Simulation summary

1. a shorted capacitor of wurtzite Al0.67Sc0.33N (0001) between Mo(110) electrodes, 8 cation planes thick, ordered alloy with zigzag chains of the rarer cation, at -1% biaxial strain, bcc Mo strained to fit the film, abrupt single-domain model: RPBE on r²SCAN+rVV10 geometries (remark: the same calculation in r2SCAN+rVV10 missed its lab check; the electrode is strained by up to 5.3%; includes any change in the interface's bonding) n-type SBH difference between polarization states (away from minus toward the electrode) 0.08 eV
2. orthorhombic (Pca2_1) HfO2(001) ferroelectric capacitor with Mo(110) electrodes at zero bias, 8 cation planes thick, bcc Mo strained to fit the film, abrupt single-domain model, polarization counted from cubic fluorite, with 1/2 O removed for each outermost cation at its top interface, at the bottom electrode: RPBE on r²SCAN+rVV10 geometries (remark: the same calculation in r2SCAN+rVV10 missed its lab check; includes any change in the interface's bonding) n-type SBH difference between polarization states (away from minus toward the electrode) -0.70 eV